Calculated properties

We ran DFT (r2SCAN) on an interstitial H atom (H_i) in CuAl2 (space group I4/mcm, No. 140) (theta-phase crystal structure, 96 atomic sites per supercell) and found that its net Bader charge of hydrogen is -0.90 e, its shortest H-Al interatomic distance is 1.63 angstrom, its number of nearest neighbors of the H atom is 2, its relaxation volume is 6.0 Å3, its minimum eigenvalue of the force-dipole tensor is 1.2 eV and its intermediate eigenvalue of the elastic dipole tensor is 2.6 eV.
When a 5-atom Au cluster on Ru(0001), with a quarter layer of O in hcp hollows (2×2) (lowest form found, unreacted with the surface) is calculated with r²SCAN+rVV10 (remark: this method missed its lab check; a larger cell may hold a lower, longer shape; the slab's magnetism may be an artefact), the average adatom–adatom binding energy per atom of the cluster, isolated-adatom reference (positive = attractive) is 0.20 eV, the adatom detachment energy (one atom, final state an isolated adatom) is 0.22 eV, the E_form per atom (vs. bulk metal) is 0.40 eV, the per-atom atomisation energy of the adsorbed cluster into gas-phase atoms, leaving the clean slab is 3.41 eV and the fragmentation energy into adsorbed clusters of 3 and 2 atoms is 0.40 eV.
We ran r²SCAN+rVV10 on Ag single atom + V_S(top) + V_S(bottom), nearest pair, in free-standing 1T-ZrS2 monolayer (adsorption site, 46-atom periodic sheet) and found that its HOMO level, with the atom-side vacuum level as zero is -5.10 eV and its bottom empty electronic level, measured from the vacuum level on the side where the atom sits is -4.99 eV.
When NHCHCHNH* on Al/Ni-terminated NiAl(110) is calculated with rev-vdW-DF2, the shortest N-Al distance (adsorbate N, surface Al) is 1.93 angstrom, the shortest N-Ni distance (adsorbate N, surface Ni) is 1.99 angstrom, the shortest C-Ni distance (adsorbate C, surface Ni) is 2.03 angstrom, the longest nitrogen-hydrogen bond length in the adsorbate is 1.03 angstrom, the longest nitrogen-carbon bond length in the adsorbate is 1.44 angstrom and the longest carbon-hydrogen bond length in the adsorbate is 1.10 angstrom.
We ran rev-vdW-DF2 on C2H6 adsorbed on Si-terminated C54-TiSi2(111) and found that its change in zero-point vibrational energy (ZPVE) upon adsorption is 0.01 eV, its net atoms-in-molecules (AIM) charge of the adsorbate is -0.04 e, its ΔWF on adsorption, 1.36 nm² per adsorbate is -0.04 eV and its top harmonic vibrational frequency of the adsorbed species is 3005 cm⁻¹.
When an O atom (bonded to 4 In; 2.66 Å from the defect) at an O vacancy holding one H (charge -1; as H on metal; the missing O was bonded to 3 In; nearest metals In at 1.8 Å, In at 2.0 Å, In at 2.5 Å, Zn at 2.6 Å and In at 3.6 Å) in amorphous In-Ga-Zn oxide (In:Ga:Zn = 3:1:1) is calculated with DFT (r2SCAN) (remark: such values missed their lab check; a learned potential made the glass; metals trap two of the electrons, and in HSE06 such forms are almost never as stable as charge +1), the ¹⁷O NMR quadrupolar coupling parameter C_Q is -2.06 MHz and the quadrupole asymmetry parameter η is 0.77.
We ran HSE06-D3(BJ)//r²SCAN+rVV10 on tricarbonyl(cycloheptatriene)molybdenum adsorbed on a full inhibitor layer of ethanol (bound by EtOH + OH* → C2H5O* + H2O; 5.4 per nm²), less one molecule per cell, on a-Al2O3 (7.2 OH/nm²) (supercell area of 1.11 nm²) (remark: not checked against measurements; one patch of a glass that a learned potential made; the slab has a lower form) and found that its ΔE_ads for the molecularly adsorbed state (negative = stable) is -0.95 eV.
We ran scalar-relativistic PBE0 on an isolated neutral C–F atom pair (head-on approach along the lowest potential curve found, at the stated c.m. energy) (remark: not checked against measurements) and found that its minimum interatomic separation R_min in a collision at 1 eV is 0.928 angstrom, its minimum interatomic separation R_min in a collision at 3 eV is 0.898 angstrom, its minimum interatomic separation R_min in a collision at 10 eV is 0.826 angstrom, its minimum interatomic separation R_min in a collision at 30 eV is 0.714 angstrom, its minimum interatomic separation R_min in a collision at 100 eV is 0.557 angstrom and its minimum interatomic separation R_min in a collision at 300 eV is 0.4005 angstrom.
When the surface reaction OH(ads) → H(ads) + O(ads) on Si-terminated Mo5Si3(110) is calculated with RPBE//rev-vdW-DF2, the activation energy from the adsorbed reactant is 1.09 eV.
We ran r²SCAN-D4//ωB97X-D3(BJ) on the gas-phase dissociation i-C3F7CN → CF3CF(CF2)CN + F (parent molecule: heptafluoroisobutyronitrile) (remark: not checked against measurements) and found that its bond cleavage energy at 0 K is 5.13 eV.
We ran CCSD(T)//ωB97X-D3(BJ) on the oxidative addition reaction [Rh(acac)] + H2 → [RhH2(acac)] in the gas phase (acac: acetylacetonate) (remark: the same calculation in ωB97M-V missed its lab check on activation energies; a ground state's spin is unsure; a lower saddle may exist; its basis overbinds saddles with such heavy atoms, so the barrier is probably too low) and found that its H(TS) − ΣH(isolated starting reactants) at 298 K for step 2 of 2 on the singlet path is -97.5 kJ/mol.
We ran HSE06//r²SCAN+rVV10 on AlN(10-10), with one F on each top Al and one H on each top N (remark: a thin slab's edges, which may be those of its other face) and found that its VBM energy with respect to the vacuum level is -9.17 eV and its energy of the bottom of the conduction band, with the vacuum level as zero is -3.13 eV.
When an isolated pair of neutral Sc and Ir atoms (lowest electronic state found, classical scattering by the repulsive part of the potential, by centre-of-mass energy) is calculated with scalar-relativistic MP2 (remark: not checked against measurements; far from CCSD(T), as second order isn't enough), the diffusion cross-section Q⁽¹⁾ at E = 100 eV is 3.99 Å² and the diffusion cross-section Q⁽¹⁾ at E = 300 eV is 2.64 Å².
When an intermediate complex in the ligand exchange MoBr4 + Al(CH3)2Cl → MoBr3Cl + Al(CH3)2Br in the gas phase (multiplicity = 3, bonds present: both old and new) is calculated with ωB97X-D3(BJ), the entropy with respect to the infinitely separated reactants (298 K, 1 bar) is -170.4 J/(mol K), the total Hirshfeld charge of the reactant 1 fragment is 0.06 e and the total spin population on the atoms of the first reactant is 1.94.
When a single Ir adatom at a B step (with a triangular microfacet), with Mg in every second site of its edge, of Ir(111) is calculated with transition-state theory on RPBE with r²SCAN+rVV10's prefactor (remark: the same calculation in r2SCAN+rVV10 missed its lab check on barriers; the adatom is metastable, as it's lower once it enters or rearranges the surface; the added element's arrangement is assumed), the hopping rate per path along the step edge, at its foot, at 25 °C is 0.72 s⁻¹, the hopping rate per path along the step edge, at its foot, at 100 °C is 230 s⁻¹, the hopping rate per path along the step edge, at its foot, at 250 °C is 160000 s⁻¹ and the hopping rate per path along the step edge, at its foot, at 400 °C is 6.2e+06 s⁻¹.
When B on Si's site next to C on O's site in α-quartz SiO2 (space group P3221) (charge +1) is calculated with DFT (r2SCAN), the Q_O (Bader, single atom at r = 1.9 Å from the defect centre) is -1.30 e, the Q_O (Bader, single atom at r = 2.0 Å from the defect centre) is -1.58 e, the Q_O (Bader, single atom at r = 2.1 Å from the defect centre) is -1.58 e, the Q_Si (Bader, single atom at r = 2.1 Å from the defect centre) is 3.13 e, the Q_O (Bader, single atom at r = 2.7 Å from the defect centre) is -1.61 e and the Q_O (Bader, single atom at r = 3.1 Å from the defect centre) is -1.60 e.
When an Ru(0001) substrate with a pseudomorphic Os coating is calculated with RPBE (remark: the same calculation in r2SCAN+rVV10 missed its lab check on wetting), the ΔE_f (ML 1) per atom vs. unstrained bulk metal, negative for wetting is 0.13 eV, the formation energy per atom of monolayer 2 relative to the unstrained bulk metal is -0.01 eV, the formation energy per atom of monolayer 3 relative to the unstrained bulk metal is 0.02 eV, the formation energy of the first monolayer per unit area, from the bulk metal and the bare substrate is 0.32 J m⁻², the adsorption energy per atom of the first monolayer, free-atom reference (positive = exothermic) is 7.46 eV and the energy per atom for the first ML to go subsurface, under the outermost substrate layer is -0.16 eV.
We ran ωB97M-V//ωB97X-D3(BJ) on gaseous InH2(OSiMe3) (name: dihydrido(trimethylsiloxo)indium) (remark: not checked against measurements) and found that its vertical ionisation energy (VIE) is 9.64 eV, its adiabatic ionisation potential (AIP) is 8.64 eV, its vertical electron affinity is 0.17 eV, its adiabatic EA is 0.88 eV and its VDE of the anion is 1.84 eV.
We ran HSE06 (relaxed in HSE06) on H_i in amorphous InGaZnO4 with a low mass density of 5.24 g/cm³ (E_F at the CBM, referenced to ½H2) (remark: a learned potential made the glass; not checked against measurements; some of its traps are shallow in r2SCAN, and may ionise in a larger cell) and found that its standard deviation of the site-dependent formation energy for the charge state q = -1 is 0.42 eV.
When the gas-phase reaction Cu(hfac)(vtms) → Cu(hfac) + vtms (hfac: hexafluoroacetylacetonate, vtms: vinyltrimethylsilane, SiC5H12) is calculated with a collision-limit estimate on ωB97M(2)//PBE0-D3(BJ) with Lindemann falloff (remark: not checked against measurements), the log10(k_max / s⁻¹) at 300 °C in 100 Pa N2, with k_max an upper bound on the rate constant is 1.8.
We ran ωB97M-V//ωB97X-D3(BJ) on the gas-phase dissociative electron attachment e⁻ + MgCpBr → MgCp + Br⁻ (remark: not checked against measurements) and found that its thermochemical threshold at 0 K is 1.07 eV.
We ran CCSD(T)//ωB97X-D3(BJ) on the gas-phase EI fragmentation pathway RhOBr2 + e⁻ → RhOBr + Br⁺ + 2e⁻ (remark: not checked against measurements; some of this molecule's thresholds have a large triples correction) and found that its thermochemical threshold at 0 K is 14.14 eV.
When a surface W atom (bonded to 10 W, and to F of the adsorbate; level with the adsorbate-free surface's top heavy atom; one of 2 alike) beside reacted hexafluorobutadiene (split into 3 × F (on W) and C4F3 (on W)) on bare W(110) (coverage 0.88 per nm²) is calculated with r²SCAN on r²SCAN+rVV10 geometries (remark: other products may be lower), the initial-state Bader charge of W (no core hole) is 0.28 e and the net Bader charge of the core-ionized tungsten atom, core-hole charge included is -0.27 e.
We ran RPBE//rev-vdW-DF2 on loss of one H atom from adsorbed SiHN(CH3)2 to the surface, forming SiN(CH3)2* and H*, on Si-terminated Mo3Si(110) (remark: the top lies below the separated reactants or products) and found that its activation energy from the adsorbed reactant is -0.13 eV.
We ran RPBE//rev-vdW-DF2 on the surface step Ir(CH2CHCH2)(CO)3* + H* → Ir(CO)3* + CH3CHCH2* on the Al/Ir-terminated (110) face of IrAl (remark: only an estimate, as no saddle converged) and found that its activation barrier from reactants adsorbed at infinite separation is 0.64 eV.
When the reaction of the SiO2 model cluster SiF3-OSiH3 with OH⁻ and N(CH3)4⁺ in water that breaks the Si–O bond (microsolvated by 3 additional H2O, c(preassociated etchant) = 1 mol/L, associative path) is calculated with ωB97M-V/SMD//B3LYP-D4 (remark: this method missed its lab check), the electronic energy ΔE of transition state 4 (Si–O bond rupture) referenced to the free reactants is -104.3 kJ/mol and the electronic energy of the product complex relative to the isolated reactants is -151.4 kJ/mol.
We ran r²SCAN with semicore states on an O atom (bonded to 4 Zn at 1.95 to 2.02 Å) (the lower in coupling of 2 such) in a-GaZnO (Ga:Zn = 1:5) (defect-free quenched configuration #1) (remark: such values missed their lab check; a learned potential made the glass) and found that its ¹⁷O NMR quadrupolar coupling parameter C_Q is 0.85 MHz.
When the reaction RuO4 → RuO3* + O* at a full inhibitor layer of butylamine (bound by BuNH2 → C4H10N* + ½ H2; 6.1 per nm²) on bare (111) face of copper (supercell area of 1.48 nm²) is calculated with optB88-vdW//r²SCAN+rVV10 (remark: not checked against measurements; from a constrained structure, not a true saddle; the top may be a constrained point on the way into the layer), the E_TS relative to the separated reactants is 0.86 eV and the change in transition-state energy due to the inhibitor (inhibited − uninhibited, most favorable site on each) is 2.75 eV.
We ran r²SCAN+rVV10 on polar orthorhombic (Pca21) Hf0.5Zr0.5O2 with Ge on 3.12% of the cation sites (stress-free, one quasi-random Zr16Hf15GeO64 cell, uniform polarization reversal with oxygen crossing the cation planes, through Pbcm) and found that its average displacement of the anions with respect to the cations is 0.732 angstrom and its path-averaged effective charge of an anion is -2.04 e.
When an O atom (bonded to 3 In and 1 Zn; 3.47 Å from the defect) at interstitial H (charge +1; as a hydroxyl; nearest metals Zn at 2.4 Å, In at 2.7 Å, In at 2.9 Å, In at 2.9 Å and In at 2.9 Å) in amorphous oxide with a metal composition of In:Ga:Zn = 5:1:3 is calculated with LAK on r²SCAN geometries (remark: such values missed their lab check; a learned potential made the glass; includes a lasting rearrangement of the glass), the ¹⁷O NMR quadrupolar coupling parameter C_Q is -2.23 MHz.
We ran DFT (PBEsol) on MgO:Be (rock salt, 2 Be_Mg in 16 f.u.) (one quasi-random cell, (001) film clamped to the lattice of TiN, space group P1, pseudocubic axes a ≤ b, single domain at 0 K and fixed strain) (remark: not checked against measurements; r2SCAN+rVV10 misses the rise in permittivity seen in real (Be,Mg)O films) and found that its secant permittivity along the film normal between ±1 MV/cm is 9.83, its out-of-plane polarization change ΔP_⊥ under a field of 1 MV/cm applied in the stiffer sense is 0.78 μC/cm2 and its dielectric energy storage density under 1 MV/cm perpendicular to the film for the stiffer field sign is 0.39 J/cm³.
We ran rev-vdW-DF2 on the band of the scissor of SiH2 bonded to Si (mixed with the scissor of SiH2 bonded to two Si; one mode per cell) at the reacting site after the step Si2H6(g) → Si2H5* + H* (at the two atoms of one dimer (bare Si and bare Si)) on adsorbate-free Si(001)-(2x1) (simulation cell of 2.4 nm²) (remark: not checked against measurements; the product may have lower forms) and found that its IR intensity per cell from the dynamic dipole normal to the surface is 1.6 km/mol.